Simulation summary

Formula & System & Theory & Remark & Intrinsic activation energy of the surface step, from the adsorbed reactant [eV] \\
\hline
dissociation CH$_3$CH(CH$_3$)OH* → CH$_3$CH(CH$_2$)OH* + H* on the Mo(110) surface precovered with 1.1 toluene molecules per nm² & 1.75 nm² cell & rev-vdW-DF2 & this method missed its lab check on clean surfaces' barriers & 0.76 \\
reaction Hf(NH2)CpCl3* → HfCpCl3* + NH2* on Hf/N-terminated HfN(100) & - & rev-vdW-DF2 & this method missed its lab check & 1.00 \\
decomposition of chemisorbed or physisorbed CH$_3$N(CH$_3$)CH$_2$CH$_2$N to surface-bound CH$_3$N(CH$_2$)CH$_2$CH$_2$N and H on Co/Si-terminated CoSi$_2$(110) & - & optB88-vdW//rev-vdW-DF2 & the same calculation in rev-vdW-DF2 missed its lab check & 1.08 \\